Calculated properties

harmonic transition-state theory on r²SCAN+rVV10//rev-vdW-DF2 predicts that CH3OH* → CH2OH* + H* on Ru(10-15) at a DMPD precoverage of 1.2 nm⁻² (1.69 nm² cell, dmpd: 2,4-dimethylpentadienyl) (remark: the same calculation in rev-vdW-DF2 missed its lab check on clean surfaces' barriers) has a log10 of the forward rate constant in s⁻¹ at 200 °C of 7.4, a log10 of the forward rate constant in s⁻¹ at 300 °C of 8.1, a log10 of the forward rate constant in s⁻¹ at 400 °C of 8.7 and a log10 of the site-normalized backward rate constant in s⁻¹ at unit coverages, 300 °C of 4.6.